Simulation summary

compound, symmetry, functional, result
RbBi2F7, No. 35, "r²SCAN, averaged at 300 K", avg. mh* 1.81 m₀
RbAuO2, No. 63, "r²SCAN, averaged at 300 K", avg. mh* 2.51 m₀
Cd3SbI3, No. 6, "r²SCAN+rVV10, averaged at 300 K", avg. mh* 0.34 m₀
LiMg3SiAs, No. 25, "a calculation of effective masses (r²SCAN on HSE06's structure, without spin-orbit coupling)", avg. mh* 0.42 m₀; electron DOS mass 0.28 m₀; effective electron mass mn* in the direction of lowest mass 0.27 m₀; largest principal value of the conduction-band effective mass tensor 0.34 m₀; vertical energy gap from the conduction band edge to the next band up 0.60 eV; hole density-of-states effective mass 1.37 m₀